First-principles data

We ran transition-state theory on r2SCAN+rVV10 (no better than guessing on published processes) on the initial uptake of methoxo(methyl)bis(methylcyclopentadienyl)hafnium after the inhibitor trimethoxy(propyl)silane (100 Pa; a layer with a one-molecule gap in each cell wherever it stays) on clean copper (111) versus OH-terminated amorphous HfO<sub>2</sub> (6.7 OH/nm²) (partial pressure of the precursor: 10 Pa) (remark: this method missed its lab check on sticking probabilities; first steps on ideal surfaces, not a film's selectivity; one patch of a glass that a learned potential made; the limits are for a further step that takes 1 s or no time; this approach missed its lab check on selectivity) and found that its lower bound on log10 of the ratio of uptake rates, Cu(111) to HfO<sub>2</sub>, at 150 °C is 11.0 and its maximum log10 ratio of uptake rates, Cu(111) over HfO<sub>2</sub>, at 150 °C (upper bound) is 16.2.